DFT-PBEsol predicts that Rh2O3(II)-type iron sesquioxide has a density of states within about 0.4 eV of the Fermi energy of 0.800 states/eV per atom, a spin polarisation in the vicinity of the Fermi level of -82.07 % and a highest spin moment of any atom of 0.858 μ_B. Measurements on Fe2O3 (α, corundum, R-3c) find an ordered moment of 5 μB (for Fe, approximate, neutron diffraction).

WC gives Au3Zn [Immm] a density of states within about 0.2 eV of the Fermi energy of 0.265 states/eV per atom and an average v<sub>F</sub> of 10.77 10⁵ m/s.

DFT-r2SCAN gives As<sub>2</sub>Ga<sub>2</sub>In<sub>5</sub>P<sub>5</sub> [Imm2] a harmonic average of the effective mass of holes over crystal directions of 0.161 m_0.

DFT-PBEsol gives AlCoSc<sub>2</sub> [P4/mmm] (in the unit cell of Sc<sub>2</sub>CoIn) a total magnetic moment per atom of 0.1 μ_B/atom.